First-principles data

With r2SCAN+U, we obtain for CsCr(AsO4)2 in C2/m, monoclinic a CBM effective mass of 2.10 m₀.

With r2SCAN shifted to the HSE06 gap, we obtain for orthorhombic Y2TiO5 in Pnma, orthorhombic a refractive index at 589 nm for light polarized along a of 2.00, an index of refraction along b at a wavelength of 589 nm of 1.99 and an index of refraction along c at a wavelength of 589 nm of 2.01.

Calculations on Sc6C2NS3 in C2/m, monoclinic with DFT-r2SCAN yield an electronic density of states at the Fermi level N(EF) of 0.18 per eV per atom.

Calculations on Sr5As2OS in P4/mmm, tetragonal with r2SCAN+rVV10 yield an energy separation ΔE to the next valence band of 0.00 eV.

With DFT-r2SCAN, we obtain for KCu4Sb2 in R-3m, rhombohedral a calculated density of 6.17 g/cm³.

With DFT-r2SCAN, we obtain for NbPtSi in P-62m, hexagonal an ωp of 2.60 eV, an RMS Fermi velocity of 2.63 ×10⁵ m/s, a ρ·λ of 21.4 ×10⁻¹⁶ Ω m², a smallest principal plasma frequency of 2.50 eV, a Drude plasma energy (maximum over directions) of 2.79 eV and a best-axis ρλ of 19.4 ×10⁻¹⁶ Ω m².

Calculations on Nb6O in C2/m with DFT-r2SCAN yield a heat of formation of -0.6 eV/atom.

With DFT-r2SCAN, we obtain for NiZnGe in F-43m, cubic a cell volume per atom of 15 Å³ per atom.